First-principles data

At the DFT-PBEsol level, Ni₅Pd₄PtFe₂ [Pm, no. 6] (+0.75% (001) biaxial strain) shows a volume of 13 Å³/atom.

According to SOGGA, orthorhombic VCaO₃ [Pnma, no. 62] has a net magnetic moment of 0.1 μB/atom.

At the SevenNet-l3i5 (machine-learned potential) level, Y6O3N2 [C2/m] shows a formation energy of -2.2 eV/atom.

According to DFT-PBEsol, dibarium ferrite [P4/mmm, no. 123] (spin-parallel state) has a net magnetic moment of 0.8 μB/atom.

According to DFT-PBEsol, Ba₂PBr [R3̄m, no. 166] has a bulk modulus of 30 GPa.

At the LAK level, ZnPb₄S₅ [I4, no. 79] (remark: doubtful: the cell isn't fully relaxed) shows a theoretical band gap of 1.8 eV.

At the rVV10 level, fcc argon [Fm3̄m, no. 225] (at p = 2 GPa) (remark: doubtful) shows a hole mass (harmonic mean over directions) of 1.677 m_e.

According to DFT-PBEsol, CoRu₅Nb₂Ta₂ [P1̄, no. 2] (remark: doubtful: it relaxed to a cell whose proportions differ from the given one's by over 8%) has a density of states within about 0.4 eV of the Fermi level of 0.643 states/eV per atom, a shear modulus (Hill average) of 102.5 GPa, a Young's modulus (Hill average) of 272.6 GPa, a highest zone-centre vibration of the computed cell of 268.4 cm⁻¹, an energy relative to the Cm order with 80% unlike pairs of -0.049 meV/atom and a Poisson's ratio (Hill average) of 0.330.

At the DFT-PBEsol level, TaSn₂VO₈ [Immm, no. 71] shows a formation energy of -2.2 eV/atom.

At the BEEF-vdW level, Ga₂ZnGeO₆ [P3̄m1, no. 164] shows an elastic constant C44 of 15.63 GPa and a Poisson's ratio (Hill average) of 0.265.

At the optB88-vdW level, C17H10N5O8Te4 [P-1] shows a theoretical band gap of 0.7 eV.

According to DFT-PBEsol, ZnRu₄Cr₃ [R3̄m, no. 166] has a volume of 13 Å³/atom.

At the DFT (LDA) level, CrAsSe4 [C2/m] (spins up-up-down) shows a net magnetic moment of 0.1 μB/atom.

According to PET-OMAD-S (machine-learned potential), Zr3GeP [Cmcm] has a shear modulus (Hill average) of 49.57 GPa, a Young's modulus (Hill average) of 130.3 GPa, a Poisson's ratio (Hill average) of 0.315, a longitudinal speed of sound in a polycrystal of 5.348 km/s, a transverse speed of sound in a polycrystal of 2.781 km/s and an elastic Debye temperature of 344.0 K.

According to LAK, Al₄Ag₅ [Immm, no. 71] (+2.4% (010) biaxial strain) has a density of states within about 0.2 eV of the Fermi level of 0.335 states/eV per atom.

According to hybrid DFT (HSE06), HgPbTe₂ [C2/m, no. 12] has a density of states within about 0.4 eV of the Fermi level of 0.228 states/eV per atom.